First-principles data

Compound; Symmetry; System; Theory; Result
Al₂AsSb; #160; -; DFT (PBEsol); volume per atom 26 Å3/atom
ScGa3B3; R3m; -; DFT (PBEsol); heat of formation 0.3 eV atom⁻¹
ScBN₂; #8; +2% biaxial strain in the (001) plane, other dimensions held; DFT (PBE); "ΔE vs. the undeformed cell 8.777 meV/atom; mean in-plane stress (negative in compression) 7.183 GPa"
Ti₆CN₅; #10; -; LAK; electronic density of states near the Fermi level (within about 0.4 eV) 0.377 states/eV per atom